Simulation summary

crystal	symmetry	case	theory	max. atomic spin moment m_s [Bohr magnetons]
hexagonal LuCo6Ge6	P6/mmm, #191	-	DFT (PBE)	0.000
triclinic Na4CuPdF8	P-1, #2	-1.2% biaxial strain parallel to (001)	r²SCAN+D3(BJ)-ATM	0.765
trigonal Co2NiCu2	P3m1, #156	-	DFT (PBEsol)	1.616
rhombohedral La2TiBiO6	R3, #146	external pressure of 2 GPa	hybrid DFT (HSE06)	0.110